## α-cristobalite SiO₂(101) surface with 4.9 single silanol groups per nm², band of the Ta-O stretch of OH bonded to Ta (one mode per cell) at the reacting site after the step Ta-O-H* + HfCl4 → Ta-O-HfCl3* + HCl (earlier: TaCl5 binds at O-H and loses Cl as HCl, then H2O replaces the grafted group's Cl with OH, releasing HCl (four times)), 1.6 nm² cell
rev-vdW-DF2 results
remark: such values missed their lab check in r2SCAN+rVV10; the product may have lower forms; less sure, as it couples to atoms that were held
harmonic vibrational frequency: 739 cm-1

## Si(110) surface with all other sites capped by H, band of the Si-Si stretch of SiH3 bonded to Si (mixed with the motion of the slab's own bonds; one mode per cell) at the reacting site after the step SiH3CH3(g) → SiH3* + CH3* (at two bonded surface atoms (bare Si and bare Si)), 1.3 nm² cell
r2SCAN+rVV10 results
remark: the product may have lower forms; less sure, as it couples to atoms that were held
harmonic vibrational frequency: 454 cm-1
harmonic frequency ω of the deuterated analog (D for H): 442 cm-1

## hydroxylated (001)-oriented monoclinic HfO₂ surface with 7.6 × 10¹⁴ bridging OH/cm², band of the bend of OH bonded to two Hf (the highest in wavenumber of 3 such; one mode per cell) at the reacting site before the step O-H* + O-HfCl3* → (O)2HfCl2* + HCl (earlier: HfCl4 binds at O-H and loses Cl as HCl; one surface proton had also moved), 1.1 nm² cell
rev-vdW-DF2 results
remark: such values missed their lab check in r2SCAN+rVV10
harmonic vibrational frequency: 1111 cm-1

## wurtzite gallium nitride [P6₃mc, no. 186], boron at the gallium position neighboring an interstitial fluorine atom, charge -1, C3v symmetry, local vibrational mode: the 3rd highest of 7, mostly of atoms other than the defect's F and B, 2-fold degenerate
r²SCAN results
harmonic frequency: 794 cm-1
wavenumber ν̃ in the harmonic approximation from the smaller displacement set of the XC functional comparison: 796 cm-1

## zircon (ZrSiO₄), phosphorus at the silicon position neighboring an interstitial hydrogen atom, charge 0, Cs symmetry, local vibrational mode: the 5th highest of 5, in a phonon gap
r²SCAN results
remark: its lab check passed, but had no case like this
harmonic frequency: 740 cm-1

## amorphous InGaZnO₄ surface with 6.9 OH groups per nm², band of the antisymmetric C-H stretch of CH3 bonded to C (mixed with the antisymmetric C-H stretch of CH2 bonded to C and Zn; 3 modes per cell) at the reacting site before the step O-H* + O-ZnEt* → (O)2Zn* + C2H6 (earlier: ZnEt2 binds at O-H and loses Et as C2H6), 1.2 nm² cell
r2SCAN+rVV10 results
remark: such values missed their lab check in r2SCAN+rVV10; one small patch, and a learned potential made the glass
intensity-weighted mean harmonic frequency: 3063 cm-1
0→1 transition wavenumber (Morse oscillator estimate): 2930 cm-1
harmonic frequency ω of the deuterated analog (D for H): 2268 cm-1

## clean Ir(111), band of the antisymmetric C-H stretch of CH3 bonded to Al and Ir (the lower in wavenumber of 2 such; one mode per cell) at the reacting site before the step Cl* + AlMe2* → AlMe2Cl (earlier: AlMe2Cl monomer dissociates at its bond to Cl), 1.0 nm² cell
rev-vdW-DF2 results
remark: such values missed their lab check in r2SCAN+rVV10
harmonic vibrational frequency: 2949 cm-1

## clean Ru(0001), band of the symmetric N-C stretch of CH3 bonded to N (one mode per cell) at the reacting site after the step SiMe3* → SiMe2* + Me* (earlier: SiMe3(NMe2) dissociates at its bond to NMe2), 1.0 nm² cell
PBEsol results
remark: such values missed their lab check in r2SCAN+rVV10; the product may have lower forms
harmonic vibrational frequency: 928 cm-1

## clean Ag(111), band of the rock of CH3 bonded to N (the 2nd highest in wavenumber of 3 such; 2 modes per cell) at the reacting site after the step SiMe3(NMe2) → SiMe3* + NMe2*, 1.2 nm² cell
rev-vdW-DF2 results
remark: such values missed their lab check in r2SCAN+rVV10; the product may have lower forms
intensity-weighted mean harmonic frequency: 1070 cm-1

## bare Au(111), band of the rock of CH3 bonded to N (the 2nd highest in wavenumber of 4 such; one mode per cell) at the reacting site after the step SiMe3(NMe2) → SiMe3* + NMe2*, 1.2 nm² cell
rev-vdW-DF2 results
remark: such values missed their lab check in r2SCAN+rVV10; the real surface's full reconstruction is left out; the product may have lower forms
harmonic vibrational frequency: 1083 cm-1

## monoclinic zirconia, carbon at the oxygen position neighboring silicon at the zirconium position, charge +3, at a 3-fold site of O, C1 symmetry, local vibrational mode: the 3rd highest of 3
RPBE at r2SCAN's lattice results
remark: its lab check passed, but had no case like this; may lie within the host's longitudinal optical band
harmonic frequency: 804 cm-1

## clean Mo(110), band of the N-H stretch of NH bonded to two Mo and N (one mode per cell) at the reacting site after the step N2H4 → NHNH2* + H* (N2H4 dissociates at a bond to H), 1.1 nm² cell
PBEsol results
remark: such values missed their lab check in r2SCAN+rVV10; the product may have lower forms
harmonic vibrational frequency: 3322 cm-1

## hydroxylated α-Al2O3(0001), with 15.3 bridging OH per nm², band of the Hf-O stretch of O bonded to two Al and Hf (mixed with the Al-O stretch of O bonded to two Al and Hf; one mode per cell) at the reacting site after the step O-HfCl3* + H2O → O-HfCl2(OH)* + HCl (earlier: HfCl4 binds at O-H and loses Cl as HCl), 1.4 nm² cell
PBEsol results
remark: such values missed their lab check in r2SCAN+rVV10; the product may have lower forms
harmonic vibrational frequency: 754 cm-1

## 2H-tungsten diselenide, chlorine at the selenium position neighboring an interstitial hydrogen atom, 2H polytype, at the measured lattice, charge -1, Cs symmetry, local vibrational mode: the 2nd highest of 3
HSE06 results
harmonic frequency: 1293 cm-1

## 4H-silicon carbide, vanadium at the silicon position neighboring interstitial carbon, 4H polytype, charge +3, Cs symmetry, local vibrational mode: the 2nd highest of 4
r²SCAN results
remark: may lie within the host's longitudinal optical band
harmonic frequency: 980 cm-1
harmonic wavenumber ν̃ with the defect's carbon-12 atom replaced by carbon-13: 976 cm-1

## tetragonal rutile tin dioxide, nitrogen at the oxygen position neighboring zinc at the tin position, charge +2, C1 symmetry, further mode above the host's phonon bands: the highest of 2, largest on an O with 3 Sn as neighbours
r²SCAN results
harmonic frequency: 802 cm-1

## H/Ge(001)-(2×1) (fully covered apart from the reacting sites), band of the rock of BH2 bonded to two Ge (mixed with the twist of BH2 bonded to two Ge; one mode per cell) at the reacting site after the step B2H6(g) → BH3* + BH3(g) (at the two atoms of one dimer (bare Ge and bare Ge)), 2.6 nm² cell
rev-vdW-DF2 results
remark: the product may have lower forms
harmonic vibrational frequency: 585 cm-1

## AlN(10-10), with one NH2 on each top Al and one H on each top N, band of the symmetric Si-C stretch of CH3 bonded to Si (the higher in wavenumber of 2 such; one mode per cell) at the reacting site after the step N-H* + SiMe3(NMe2) → N-SiMe3* + HNMe2, 0.9 nm² cell
r2SCAN+rVV10 results
remark: the product may have lower forms; less sure, as it couples to atoms that were held
harmonic vibrational frequency: 638 cm-1

## zinc blende indium phosphide [F4̄3m, no. 216], phosphorus antisite on the indium site neighboring an interstitial hydrogen atom, charge +1, C3v symmetry, local vibrational mode: the 6th highest of 9 found about its light atoms, mostly of atoms other than the defect's H and P, 2-fold degenerate, in a phonon gap
r²SCAN results
remark: its lab check passed, but had no case like this; further local modes may be missing
harmonic frequency: 280 cm-1

## A-type lanthanum oxide, aluminum at the lanthanum position neighboring an interstitial hydrogen atom, charge +1, C1 but nearly Cs symmetry, local vibrational mode: the 7th highest of 7, shared by the defect's Al and H
r²SCAN results
harmonic frequency: 624 cm-1
¹⁸O-labelled mode wavenumber in the harmonic approximation (label replacing one ¹⁶O at 1.80 Å from the Al of the defect): 613 cm-1

## Si₀.₅Ge₀.₅(100), dimers OH-terminated on Si and H-terminated on Ge, alternating sides along the row, band of the Si-O stretch of OH bonded to Si (mixed with the bend of OH bonded to Si; motion of the slab's own bonds; the lower in wavenumber of 2 such; 3 modes per cell) at the reacting site before the step O-H* + SiMe3(NMe2) → O-SiMe3* + HNMe2, 1.2 nm² cell
r2SCAN+rVV10 results
remark: one random arrangement of the alloy
intensity-weighted mean harmonic frequency: 806 cm-1